First-principles data

* Ga3Al3Sb5P [Cm]: PBEsol formation energy -0.14 eV per atom
* Li2H2SeO5 [P21], Hg(Li) defect (site 1 of 2), x_Hg = 12.5%: optB88-vdW (remark: doubtful: a missing or small moment may come from starting with too little spin, or none) net spin moment of the cell 0.000 μB, largest spin moment on one atom 0.000 μB
* GaAl4P5 [Imm2]: revPBE+D3(BJ) (remark: doubtful) electron effective mass 0.34 electron masses
* AlGaB2N4(010) surface [Cm], 7.1 Å thick: HSE06@PBE (remark: doubtful: differences from other cells or methods may come from unequal k-meshes, smearings or other settings) electron affinity 2.80 eV
* Ni2MnScP2(010) surface [Pmc21], 20.6 Å thick: PBEsol density of states within about 0.2 eV of the Fermi level 0.648 states/eV per atom, spin polarisation near the Fermi level -13.71 %, largest spin moment on one atom 2.919 μB
* ordered Sn0.125Si0.375Ge0.5 [P3m1], neutral F(i) defect, vs. pure elements, 32 atoms/cell: PET-MAD-S 1.6 (machine-learned potential) formation energy -2.63 eV
* BN, neutral N vacancy in a sheet, 32-atom cell, N-rich: RPBE formation energy 7.48 eV
* ordered CsBr0.5Cl0.5(11-20) surface [R-3m], 10.0 Å thick: PBEsol surface energy 0.18 J/m²